Calculated properties

HSE06 gives P on S's site in free-standing monolayer WS2 (2H) under 2% biaxial tension (remark: not checked against measurements) a formation energy when neutral (from black P and α-S) of 2.02 eV.
rev-vdW-DF2 gives substitutional Mg on the S site in freestanding 2H-MoS2 monolayer (remark: a lower bound, as the guest's own compounds aren't counted; not checked against measurements) a defect formation energy in the neutral charge state, Mo-rich limit, hcp Mg reference of 1.45 eV and a defect formation energy in the neutral charge state, S-rich limit, hcp Mg reference of 2.78 eV.